PBEsol on HSE06 geometries run on zinc blende gallium arsenide in #216, substitutional silicon impurity at the arsenic site adjacent to a gallium vacancy defect, charge -1, spin 1/2, about Cs symmetry, nucleus: As with 4 Ga at 2.45 to 2.47 Å, 3.99 Å from the atom with the most spin, mean of 2 alike (remark: this charge is never the stable one; not a gapped ground state in this method) finished: ⁷⁵As nuclear quadrupole coupling constant = 6.94 MHz, spin density integrated over the atom's Voronoi cell = 0.028 electrons